DFT results

Q: What does r2SCAN give for TaHfSi2O7 [C2]?
A: The theoretical density is 6.777 g/cm³, the mean nearest-neighbor separation is 1.713 angstrom, the cell parameter a is 6.621 angstrom, the length of lattice vector b is 7.834 angstrom, the c is 5.040 angstrom and the β (conventional cell) is 98.49 degrees.

Task: estimate the r2SCAN result for Ga3AlSbAs3 [P3m1].
Answer: theoretical density 4.984 g/cm³, mean nearest-neighbor separation 2.483 angstrom, cell parameter a 4.080 angstrom, c 13.46 angstrom and average Sb-site bond length (4 nearest neighbors) 2.587 angstrom

Task: estimate the r2SCAN result for In4CuPd [P4/mmm].
Answer: theoretical density 8.184 g/cm³, mean nearest-neighbor separation 2.734 angstrom, cell parameter a 4.486 angstrom, c 6.343 angstrom and average Cu-site bond length (8 nearest neighbors) 2.728 angstrom

Task: estimate the r2SCAN result for ZrAuIn [P63mc].
Answer: theoretical density 10.56 g/cm³, mean nearest-neighbor separation 2.786 angstrom, cell parameter a 4.594 angstrom, c 6.935 angstrom and shortest interatomic distance involving Au 2.736 angstrom

Task: estimate the PBEsol result for PdPtCa2 [P4/mmm].
Answer: theoretical density 7.773 g/cm³, mean nearest-neighbor separation 2.981 angstrom, cell parameter a 3.557 angstrom, c 6.445 angstrom and average Ca-site bond length (12 nearest neighbors) 3.121 angstrom

Q: What does PBEsol give for PdTi [P21/m]?
A: The theoretical density is 8.484 g/cm³, the mean nearest-neighbor separation is 2.673 angstrom, the cell parameter a is 2.760 angstrom, the length of lattice vector b is 4.518 angstrom, the c is 4.851 angstrom and the β (conventional cell) is 93.05 degrees.

Task: estimate the r2SCAN+D3(BJ) result for CdAsSe3 [R-3].
Answer: theoretical density 5.472 g/cm³, mean nearest-neighbor separation 2.412 angstrom, cell parameter a 6.610 angstrom, c 20.41 angstrom and average As-site bond length (4 nearest neighbors) 2.347 angstrom

Task: estimate the r2SCAN result for Zn2Sn3O8 [C2/m].
Answer: theoretical density 6.355 g/cm³, mean nearest-neighbor separation 2.026 angstrom, cell parameter a 9.861 angstrom, length of lattice vector b 6.132 angstrom, c 5.394 angstrom and β (conventional cell) 99.88 degrees

Task: estimate the r2SCAN result for ordered In0.75Ga0.25As0.25Sb0.75 [Pm].
Answer: theoretical density 5.555 g/cm³, mean nearest-neighbor separation 2.675 angstrom, cell parameter a 7.763 angstrom, length of lattice vector b 4.485 angstrom, c 7.786 angstrom and β (conventional cell) 109.6 degrees

Q: What does r2SCAN give for YSbO4 [Cmmm]?
A: The theoretical density is 5.715 g/cm³, the mean nearest-neighbor separation is 2.024 angstrom, the cell parameter a is 6.866 angstrom, the length of lattice vector b is 7.174 angstrom, the c is 3.240 angstrom and the average Y-site bond length (6 nearest neighbors) is 2.239 angstrom.

Task: estimate the HSE06 result for MgGeZn2S4 [Pmm2].
Answer: theoretical density 2.947 g/cm³, mean nearest-neighbor separation 2.373 angstrom, cell parameter a 3.834 angstrom, length of lattice vector b 8.820 angstrom, c 5.931 angstrom and S–neighbour distance averaged over the 4 closest atoms 2.446 angstrom

Task: estimate the r2SCAN result for Ag2CuC3N3SeS2 [Cm].
Answer: theoretical density 3.221 g/cm³, mean nearest-neighbor separation 1.533 angstrom, cell parameter a 7.259 angstrom, length of lattice vector b 12.43 angstrom, c 6.168 angstrom and β (conventional cell) 112.0 degrees

Task: estimate the r2SCAN result for La4Ti2MgZnN2 [I4/mmm].
Answer: theoretical density 5.529 g/cm³, mean nearest-neighbor separation 2.545 angstrom, cell parameter a 7.587 angstrom, c 8.025 angstrom and average La-site bond length (2 nearest neighbors) 2.682 angstrom

Task: estimate the r2SCAN result for ordered AgCuAl2.5In1.5 [Fmm2].
Answer: theoretical density 5.977 g/cm³, mean nearest-neighbor separation 2.568 angstrom, cell parameter a 8.528 angstrom, length of lattice vector b 8.533 angstrom, c 12.56 angstrom and In–neighbour distance averaged over the 10 closest atoms 2.909 angstrom

Q: What does r2SCAN give for Ru2W2CN [Pm]?
A: The theoretical density is 14.16 g/cm³, the mean nearest-neighbor separation is 2.073 angstrom, the cell parameter a is 4.916 angstrom, the length of lattice vector b is 2.905 angstrom, the c is 5.158 angstrom and the β (conventional cell) is 108.5 degrees.

Q: What does r2SCAN give for Sc2CdGa3 [P3m1]?
A: The theoretical density is 6.085 g/cm³, the mean nearest-neighbor separation is 2.698 angstrom, the cell parameter a is 4.416 angstrom, the c is 6.650 angstrom and the average Cd-site bond length (10 nearest neighbors) is 2.908 angstrom.